DFT results

Compound, Case, Theory, Remark, Result
bare Cu(111), "bis(ethylcyclopentadienyl)ruthenium adsorbed on a full inhibitor layer of p-toluidine (bound by toluidine → C7H8N* + ½ H2; 4.0 per nm²), less one molecule per cell,, 1.48 nm² cell, gas at 10 Pa", transition-state theory on r2SCAN+rVV10, not checked against measurements; with estimated vibrations, "lg θ_eq for molecular adsorption at 250 °C, with no reactions considered -7.3"
"(0001) surface of wurtzite CoO bearing 5.7 bridging OH groups per square nanometre, representing cobalt native oxide", "reaction Hf(NO3)4 → Hf(NO3)3* + NO3*, 1.40 nm² cell", optB88-vdW//r2SCAN+rVV10, not checked against measurements; this method nearly closes the oxide's gap, "ΔE, separated reactants → adsorbed products -2.99 eV"
clean Mo(110), "MoF6 adsorbed on a full inhibitor layer of butylphosphonic acid (bound by BuPO3H2 → PC4H10O3* + ½ H2; 5.9 per nm²), less one molecule per cell,, 1.54 nm² cell", r2SCAN+rVV10, "not checked against measurements; the adsorbed precursor is ionized, so this holds only at about one per cell; the reference layer relaxed to a lower form", "molecular adsorption energy, E(surface + molecule) − E(surface) − E(molecule) -2.15 eV"
"Ru(0001), with a quarter layer of O in hcp hollows (2×2)", "reaction Hf(NMe2)4 → C8H23HfN4* + H* (by C-H scission, on the surface's metal atoms; Hf(NMe2)4 = tetrakis(dimethylamido)hafnium) at a full inhibitor layer of (dimethylamino)trimethylsilane (bound by SiMe3(NMe2) → SiC3H9* + C2H6N*; 1.1 per nm²), less one molecule per cell,, 1.76 nm² cell", r2SCAN+rVV10, -, C–H distance of the forming or breaking bond in the activated complex 1.33 Å; H–Ru distance of the forming or breaking bond in the activated complex 1.79 Å; C–Ru distance of the forming or breaking bond in the activated complex 2.29 Å